Simulation summary

With r²SCAN-D4//ωB97X-D3(BJ), we obtain for the gas-phase dissociative electron attachment e⁻ + Zr(NH2)(NMe2) → Zr(NH2) + NMe2⁻ (remark: not checked against measurements; a ground state's spin is unsure) a reaction threshold energy from thermochemistry at 0 K of 3.38 eV.

With CCSD(T)//ωB97X-D3(BJ), we obtain for the gas-phase dissociative electron attachment e⁻ + SiEt2 → SiEt⁻ + C2H5 (remark: not checked against measurements) a reaction threshold energy from thermochemistry at 0 K of 2.08 eV.

With RPBE//r²SCAN+rVV10, we obtain for the etch step *OH + *OH → *O + H2O(g) (H2O forming from OH and a neighbouring OH; once the site has reacted with 2 HF) on bare (001) face of tetragonal-phase SrTiO3, terminated by a SrO plane (periodic surface cell, 1.21 nm² in area) (remark: not checked against measurements; a better way to the gas may need less; the initial surface may have a lower form) an Ea,overall (largest rise from any state to a later one, incl. desorption) of 1.33 eV.

Calculations on B migration by the vacancy mechanism in wurtzite GaN [P63mc] (path: the lowest for long-range travel, on Ga's site, paired with a vacancy of Ga, charge -3) with DFT-HSE06 (remark: a rival form or path lies close; not checked against measurements) yield a migration volume ΔVm = ∂Em/∂P of 6.9 Å^3, a biaxial strain sensitivity of the activation energy for migration, (001) plane, tension positive of -179 meV/%, a min. dE_m/dε over orientations (uniaxial stress ∥ [100], tensile ε > 0) of -109 meV/% and a maximum strain derivative of the migration barrier over orientations, uniaxial stress along [100] (tensile strain positive) of -6 meV/%.

With PBE0-D3(BJ), we obtain for the gas-phase reaction Mg(OEt)2 + NH3 → Mg(NH2)(OEt) + EtOH a magnitude of the imaginary frequency at the transition state of 284 cm⁻¹, a breaking N-H bond length in the transition state of 1.519 Å, a breaking Mg-O bond length in the transition state of 1.977 Å, a transition-state O-H bond length (bond being formed) of 1.079 Å and a transition-state Mg-N bond length (bond being formed) of 2.010 Å.

With r²SCAN + Boltzmann transport with a constant relaxation time, we obtain for LaMg2Ni [Cmcm] (geometry optimized at the r²SCAN level, axis convention a < c < b) (remark: this method missed its lab check on Hall coefficients for a constant mean free path; a component's sign depends on the scattering that is assumed; so anisotropic that a polycrystal's value can lie far from the mean) a weak-field ordinary Hall coefficient at 295 K with the magnetic field along the a axis of 7.89 ×10⁻¹⁰ m³/C, an initial slope dρ_H/dB of the ordinary Hall resistivity for B ∥ b at 295 K (negative if electron-like) of -0.745 ×10⁻¹⁰ m³/C, a RH (ordinary, B → 0, B ∥ c, T = 295 K, negative if electron-like) of -6.73 ×10⁻¹⁰ m³/C and an orientation-averaged normal Hall coefficient at 295 K (low field, negative for n-type conduction) of 0.139 ×10⁻¹⁰ m³/C.

Calculations on Si_Sn in rutile SnO2 (N_defect = 1E+20 cm-3, zero defect charge) with r²SCAN + T-matrix and Boltzmann transport (remark: this method missed its lab check) yield a mean phonon-defect scattering rate at 1.5 THz (mass perturbation only) of 0.42 ns⁻¹, a mean phonon-defect scattering rate at 2 THz (mass perturbation only) of 1.3 ns⁻¹, a mean phonon-defect scattering rate at 3 THz (mass perturbation only) of 7.4 ns⁻¹, a mean phonon-defect scattering rate at 4 THz (mass perturbation only) of 27 ns⁻¹, a mean phonon-defect scattering rate at 6 THz (mass perturbation only) of 58 ns⁻¹ and a mean phonon-defect scattering rate at 8 THz (mass perturbation only) of 39 ns⁻¹.

With r²SCAN on HSE06 geometries, we obtain for C on O's site next to Ga on Si's site in α-quartz SiO2 [P3221] (charge 0, spin 1/2, about C1 symmetry, nucleus: O with 1 C at 1.38 Å and 1 Si at 1.64 Å, 1.38 Å from the atom with the most spin) (remark: in a test radical the isotropic part was over 25% off the all-electron value) an isotropic ¹⁷O hyperfine constant A_iso of -30.5 MHz and a ¹⁷O dipolar hyperfine coupling T (A∥ = a_iso + 2T) of -21.5 MHz.

Calculations on the polar dissociation of an isolated TiH2F molecule by electron impact to isomerized TiH2⁺ and F⁻ with ωB97M-V//ωB97X-D3(BJ) (remark: not checked against measurements; unsure, as CCSD(T) disagrees; an electronic state is unsure) yield a reaction threshold energy from thermochemistry at 0 K of 9.82 eV.

Calculations on one nickel atom replacing a host atom in the outermost atomic plane of the stepped (10-15) face of ruthenium with r²SCAN+rVV10 on rescaled rev-vdW-DF2 geometries (remark: the same calculation in rev-vdW-DF2 missed its lab check on pure metals) yield a substitutional incorporation energy of Ni from its ferromagnetic elemental solid, with the displaced Ru placed in solid Ru of -0.19 eV and an energy of the impurity at this site relative to the same kind of site 3.9 Å deep (negative means more stable here) of -0.62 eV.

With HSE06 ΔSCF on r²SCAN geometries, we obtain for O_F in α-CaF2 (charge -1, atom: F with 4 Ca at 2.29 to 2.39 Å and 1 O at 2.83 Å, 2.8 Å from the defect) (remark: such values missed their lab check, which had only other elements) a F 1s XPS chemical shift relative to the defect-free host of -0.75 eV.

With DFT-r2SCAN, we obtain for the Ti-S pair (Ti on Cu's site and S on Cu's site) in Cu [Fm-3m] (108-site supercell) a d(Ti–S) in the lowest-energy structure found of 2.40 Å.

With DFT-PBEsol, we obtain for a single Rh adatom on monolayer MoS2 (remark: the same calculation in r2SCAN+rVV10 missed its lab check on barriers) an Ea for hopping along the fast-diffusion direction of 0.869 eV.

With r²SCAN with half a core hole, we obtain for an O atom (neighbours Zn at 1.87 Å (which has 3 O), Ga at 1.88 Å (5 O), Zn at 2.09 Å (4 O), In at 2.36 Å (6 O); 2.41 Å from the defect) at an O vacancy (charge +2; the missing O was bonded to 1 Ga and 3 Zn; nearest metals Zn at 2.2 Å, Zn at 2.4 Å, Ga at 2.7 Å, Zn at 2.9 Å and In at 3.5 Å) in a-In–Ga–Zn–O with cation ratio In:Ga:Zn = 1:2:1 (broadened by 1 eV, energy scale aligned to the experimental peak of ZnO) (remark: such values missed their lab check; a learned potential made the glass) an E_onset (O K-edge, σ = 0.25 Mb) of 532.34 eV, an absorption-weighted mean photon energy ⟨E⟩ at the O K edge from 528 to 548 eV of 539.16 eV, an O K-edge XAS peak position (1st of 3 peaks) of 535.5 eV, an energy position of oxygen K-edge XANES peak 2 of 3 of 539.6 eV and an energy position of peak 3 of 3 in the O K-edge absorption spectrum of 543.3 eV.

Calculations on the aqueous conversion of [Mo(OH)5(H2O)]⁻ (distorted octahedral, triplet) to [Mo(OH)5]⁻ (trigonal bipyramidal, triplet) (equation balanced using liquid H2O) with LC-ωPBE-D3(BJ)/SMD//B3LYP-D4 with no outer waters (remark: not checked against measurements) yield a change in standard Gibbs free energy at 25 °C of -15.7 kJ mol⁻¹.

Calculations on Ga_Zr in polar orthorhombic ZrO2 (under the most favourable growth conditions for the dopant, Δμ_Ga = -3.57 eV and Δμ_Zr = -8.99 eV relative to the elemental phases) with r²SCAN with HSE06 band edges (remark: not checked against measurements) yield a defect formation energy at the valence band maximum (q = +1) of 1.31 eV, a defect formation energy at the valence band maximum (q = 0) of 2.53 eV, a defect formation energy at the valence band maximum (q = -1) of 3.48 eV and a formation energy (EF = Eg/2) of 0.74 eV.

With DFT (LDA), we obtain for perovskite SrTiO3 with 1 La for Sr and 1 Li for Sr in 4 formula units (lowest arrangement found, stress-free, space group Cm, pseudocubic axes a ≤ b ≤ c, single domain at 0 K and fixed strain) (remark: the same calculation in r2SCAN+rVV10 missed its lab check; the cell is polar, so this may be a frozen ferroelectric's response; omits the quantum motion that keeps real SrTiO3 non-polar) a relative permittivity εr in the a direction from the D–E chord between ±1 MV/cm of 73.7, a change in a-axis polarization from 0 to 1 MV/cm of 6.44 μC/cm² and a volumetric energy density on charging to 1 MV cm⁻¹ along a of 3.17 J/cm³.

Calculations on an O atom (bonded to 1 Ga and 3 Zn; 3.40 Å from the defect) at an O vacancy holding one H (charge -1; as H on metal; the missing O was bonded to 3 In; nearest metals In at 1.4 Å, In at 2.1 Å, In at 2.3 Å, Zn at 2.9 Å and Zn at 3.3 Å) in a-In–Ga–Zn–O with cation ratio In:Ga:Zn = 4:2:3 with DFT-r2SCAN (remark: such values missed their lab check; a learned potential made the glass; it may ionize in a larger cell; metals trap two of the electrons, and in HSE06 such forms are almost never as stable as charge +1) yield a C_Q(¹⁷O) of -3.79 MHz and a quadrupolar asymmetry parameter ηQ of 0.57.

Calculations on the Nb–Ir pair (neutral atoms, isolated) (vs. Ecm, classical scattering on the repulsive part of V(r), lowest state found) with scalar-relativistic CCSD(T) (remark: not checked against measurements) yield a momentum-transfer cross section at 100 eV of 4.78 Å², a momentum-transfer cross section at 300 eV of 3.27 Å², a momentum-transfer cross section at 1000 eV of 1.95 Å² and a momentum-transfer cross section at 3000 eV of 1.09 Å².

With r²SCAN+rVV10, we obtain for tetragonal (P42/nmc) ZrO2 with Sr on 3.12% of the cation sites and compensating vacancies on 1.56% of the O sites (clamped to the polar phase's (001) plane at -2% biaxial strain, in its own lowest orientation, one quasi-random Zr31SrO63 cell) an average AIM (Bader) charge of Sr of 1.59 e, an average AIM (Bader) charge of Zr of 2.69 e and an average AIM (Bader) charge of O of -1.35 e.

With detailed balance with unit sticking on rev-vdW-DF2, we obtain for N2O adsorbed on Pt(111) (remark: this method missed its lab check on binding energies) a log10 k_des (s⁻¹) at 200 °C of 13.1, a log10 k_des (s⁻¹) at 300 °C of 13.3 and a log10 k_des (s⁻¹) at 400 °C of 13.5.

With HSE06 on r²SCAN geometries, we obtain for the I1 stacking fault on (0001) in AlN [P63mc] (with 2×10²⁰ free electrons per cm³) (remark: not checked against measurements) a fault energy per unit area of 99.1 mJ/m².

Calculations on Ta on Au(111) in pseudomorphic registry (3 ML coverage) with r²SCAN+rVV10 yield a WF of 5.10 eV, a nearest-neighbour distance between first-layer atoms and substrate Au atoms of 2.85 Å, a first-layer Bader charge per atom of 0.38 e, a magnitude of the Hirshfeld spin moment per top-layer atom of 0.00 μB and a d-band center of the top layer relative to the Fermi level of 1.23 eV.

With r²SCAN+rVV10, we obtain for a lateral Se divacancy within one Se sublayer of suspended monolayer InSe (remark: not checked against measurements) a binding energy Eb for neutral defects (positive if bound) of 0.00 eV.